| Formula | Symmetry | System | Method | Remark | Result |
|---|---|---|---|---|---|
| AgNCO | P-1, no. 2 | - | PBEsol+D3(BJ) | - | E − E(Cmcm ordering) 6.392 meV/atom |
| vanadium platinum germanide VPt4Ge3 | I4/mmm, no. 139 | on the lattice of VRu4Ge3 | SCAN | - | theoretical energy band gap 0.00 eV |
| Mn3NbIn8 | P3m1 | at 10 GPa | MACE-MPA-0 (machine-learned potential) | - | average volume per atom 19.8 A^3/atom |
| silver chromium oxide Ag2CrO2 | P-3m1, no. 164 | spins 120° spiral | PBEsol | - | density of states N(E) averaged over approximately EF ± 0.4 eV 0.500 states/eV per atom; maximum spin magnetic moment on a single atom 2.404 μB |
| Ni-Cu compound Ni3Cu5 | P4mm, no. 99 | - | r²SCAN | - | average volume per atom 11.0 A^3/atom |
| copper mercury tin sulfide Cu2HgSnS4 | I-42m, no. 121 | -4.5% uniaxial strain along [100] | r²SCAN | - | energy difference ΔE with respect to the unstrained lattice 5.555 meV/atom; tension-positive uniaxial stress -1.716 GPa |
| calcium copper oxide CaCu3O4 | Cmmm, no. 65 | -1.5% uniaxial strain along [010] | PBEsol | - | net magnetization 0.03 μB/atom |
| Ba2GeSe2S2 | P21/m, no. 11 | - | vdW-DF-cx | doubtful | mh* (harmonic average over directions) 0.461 m_e |